When a parallel bilayer of GaS midway between AbbA BccB and AbbA CaaC stacking (under a vertical pressure of 2 GPa, sites lettered from the bottom, anions in capitals) is calculated with r2SCAN+rVV10 (remark: not checked against measurements), the energy/enthalpy difference from AbbA BccB stacking is 27.81 meV per unit cell and the spacing of the atomic planes bounding the van der Waals gap is 3.023 Å.